First-principles data

| Formula | Space group | Case | Theory | Result |
|---|---|---|---|---|
| Mo3VSe3Te5 | P3m1, No. 156 | - | PBEsol+DMFT | largest persistent d-electron local moment in the paramagnet 0.801 Bohr magnetons; maximum instantaneous local moment of a d shell 1.996 Bohr magnetons |
| MnAuZn2 | I-4m2 | (100) surface, 8.0 Å film | PBEsol+DMFT | largest persistent d-electron local moment in the paramagnet 3.796 Bohr magnetons; maximum instantaneous local moment of a d shell 3.860 Bohr magnetons |
| Mn2FeGe3 | Cmmm, No. 65 | - | PBEsol+DMFT | largest persistent d-electron local moment in the paramagnet 1.961 Bohr magnetons; maximum instantaneous local moment of a d shell 2.602 Bohr magnetons |
| Mg5Pt6Al | Immm, No. 71 | iron replacing platinum (FePt) (13-fold site), 1 of 12 replaced | PBEsol+DMFT | largest persistent d-electron local moment in the paramagnet 2.169 Bohr magnetons; maximum instantaneous local moment of a d shell 2.411 Bohr magnetons |
| NiAl7 | Fm-3m, No. 225 | - | PBEsol+DMFT | largest persistent d-electron local moment in the paramagnet 0.046 Bohr magnetons; maximum instantaneous local moment of a d shell 0.977 Bohr magnetons |
| TaTcIrAl | F-43m, No. 216 | - | PBEsol+DMFT | largest persistent d-electron local moment in the paramagnet 0.055 Bohr magnetons; maximum instantaneous local moment of a d shell 1.559 Bohr magnetons; mass enhancement m*/m 1.032 |
| (0001) Ni3AuSb8 surface | R-3, No. 148 | film thickness 3.6 Å | PBEsol+DMFT | largest persistent d-electron local moment in the paramagnet 0.031 Bohr magnetons; maximum instantaneous local moment of a d shell 0.953 Bohr magnetons; mass enhancement m*/m 1.055 |
| VMn2As | Fm-3m, No. 225 | - | PBEsol+DMFT | largest persistent d-electron local moment in the paramagnet 0.122 Bohr magnetons; maximum instantaneous local moment of a d shell 1.836 Bohr magnetons; mass enhancement m*/m 1.292 |